Simulation summary

| crystal | system | theory | remark | quadrupole coupling C_Q of ¹⁷O [MHz] | field-gradient asymmetry η |
|---|---|---|---|---|---|
| amorphous InGaZnO4 (cooled at 270 K/ps) | O atom (bonded to 2 Ga and 1 Zn; 2.63 Å from the defect) at an O vacancy holding one H (charge +1; as H on metal; the missing O was bonded to 1 In and 3 Zn; nearest metals Zn at 1.9 Å, Zn at 2.3 Å, In at 2.6 Å, Zn at 2.9 Å and Ga at 3.2 Å) | r2SCAN | such values missed their lab check; a learned potential made the glass; includes a lasting rearrangement of the glass | 5.95 | 0.45 |